First-principles data

| formula | space group | system | method | remark | result | observed |
|---|---|---|---|---|---|---|
| Rb2Na2ThO4 | C2/m, monoclinic | - | SevenNet-l3i5 (machine-learned potential) | - | shear modulus (Hill average) 21.91 GPa; Young's modulus (Hill average) 55.26 GPa; Poisson's ratio (Hill average) 0.261; longitudinal speed of sound in a polycrystal 3.808 km/s; transverse speed of sound in a polycrystal 2.165 km/s; elastic Debye temperature 262.9 K | - |
| LuInS2 | P63/mmc, hexagonal | at the lattice parameters of ScInS2 | DFT (PBEsol) | - | computed band gap 0.2 eV | - |
| HgSb2S4 | C2/m, monoclinic | - | rVV10 | - | formation energy -0.3 eV per atom | - |
| Cd2Mg3ZnTe6 | P1, triclinic | - | HSE06 hybrid DFT | - | formation energy -0.8 eV per atom | - |
| Mn3N | P6322, hexagonal | - | DFT (PBEsol) | not the ground state; without LO-TO splitting | highest zone-center phonon frequency 636 cm⁻¹ | - |
| RbK3Na2P2 | P3m1 | - | DFT-LDA | - | hole mass (harmonic mean over directions) 0.975 m_e | - |
| CdSe | R3m, rhombohedral | - | MN12-SX | - | computed band gap 1.4 eV | CdSe (wurtzite, P63mc): band gap 1.73 eV (at Γ) |
| Cs2K2ZnBi2 | R-3m | - | DFT-LDA | - | lowest optical phonon at the zone centre (negative if imaginary) 19.62 cm⁻¹ | - |